tetragonal ZrO2 (P42/nmc), +3% biaxial strain relative to the polar phase's (011) plane, lowest-energy orientation for this phase
functional: r2SCAN+rVV10
remark: the tetragonal cell is distorted, and is tetragonal only on average
effective coordination number (ECN) of Zr: 5.9
average bond distance of Zr to its bonded neighbors: 2.129 Å
effective coordination number (ECN) of O: 3.0
average bond distance of O to its bonded neighbors: 2.130 Å